Computed values

Pb3Ge5 (R3m)
functional: PET-MAD-S 1.6 (machine-learned potential)
c44: 10.32 GPa
Hill-averaged Poisson ratio: 0.348
speed of sound (longitudinal, polycrystalline): 2.746 km/s
polycrystalline shear wave velocity: 1.325 km/s
Debye temperature from elastic constants: 144.6 K

Sn2GeSe3 (P3m1)
functional: MACE-MPA-0 (machine-learned potential)
remark: doubtful
c44: 38.15 GPa
Hill-averaged Poisson ratio: 0.310
speed of sound (longitudinal, polycrystalline): 3.718 km/s
polycrystalline shear wave velocity: 1.951 km/s
Debye temperature from elastic constants: 219.7 K

ZrCdAg2Te4 (I-42m)
functional: PET-OMat-S (machine-learned potential)
c44: 8.71 GPa
Hill-averaged Poisson ratio: 0.418
speed of sound (longitudinal, polycrystalline): 2.891 km/s
polycrystalline shear wave velocity: 1.083 km/s
Debye temperature from elastic constants: 112.2 K

RhNbGe (F-43m)
functional: LDA
c44: 95.05 GPa
Hill-averaged Poisson ratio: 0.331
speed of sound (longitudinal, polycrystalline): 5.875 km/s
polycrystalline shear wave velocity: 2.952 km/s
Debye temperature from elastic constants: 384.6 K

Au2AlCaBa (I-4m2)
functional: PET-OMAD-S (machine-learned potential)
c44: 13.93 GPa
Hill-averaged Poisson ratio: 0.434

Zn5HgS3Se3 (P3m1)
functional: Stillinger-Weber (force field)
c44: 30.57 GPa
Hill-averaged Poisson ratio: 0.321
speed of sound (longitudinal, polycrystalline): 4.678 km/s
polycrystalline shear wave velocity: 2.404 km/s
Debye temperature from elastic constants: 285.0 K

chromatite (CrCaO4)
functional: PBEsol
c44: 32.41 GPa
Hill-averaged Poisson ratio: 0.332
speed of sound (longitudinal, polycrystalline): 6.053 km/s
polycrystalline shear wave velocity: 3.039 km/s
Debye temperature from elastic constants: 425.8 K

NiAgScMg (F-43m)
functional: HISS
c44: 35.85 GPa
Hill-averaged Poisson ratio: 0.343
speed of sound (longitudinal, polycrystalline): 4.751 km/s
polycrystalline shear wave velocity: 2.323 km/s
Debye temperature from elastic constants: 302.0 K

NbYP2 (R-3m)
functional: PET-MAD-S 1.6 (machine-learned potential)
c44: 93.31 GPa
Hill-averaged Poisson ratio: 0.287
speed of sound (longitudinal, polycrystalline): 6.140 km/s
polycrystalline shear wave velocity: 3.354 km/s
Debye temperature from elastic constants: 417.2 K

Al2IrW3Ta2 (P4mm)
functional: MACE-MPA-0 (machine-learned potential)
c44: 86.32 GPa
Hill-averaged Poisson ratio: 0.363

ZnHg2CdTe4 (R3m)
functional: PET-OMat-S (machine-learned potential)
c44: 13.54 GPa
Hill-averaged Poisson ratio: 0.310
speed of sound (longitudinal, polycrystalline): 2.921 km/s
polycrystalline shear wave velocity: 1.531 km/s
Debye temperature from elastic constants: 156.0 K

Ba2Li2PAs (P-6m2)
functional: PET-OMat-S+D3(BJ) (machine-learned potential)
c44: 33.88 GPa
Hill-averaged Poisson ratio: 0.206
speed of sound (longitudinal, polycrystalline): 4.342 km/s
polycrystalline shear wave velocity: 2.642 km/s
Debye temperature from elastic constants: 295.0 K